Calculated properties

Crystal; System; Theory; Remark; Energy of reaction to the separated products [eV]; Surface reaction energy excluding product desorption [eV]; Desorption energy of the gas-phase product [eV]
otherwise clean Ge(001)-2×1; reaction CH3* + H* → CH4(g) (recombinative desorption) at the two atoms of one dimer (Ge-CH3 and Sn-H), 2.56 nm² cell; r²SCAN+rVV10; "not checked against measurements; the surface rearranged as it relaxed"; 0.51; 0.32; 0.19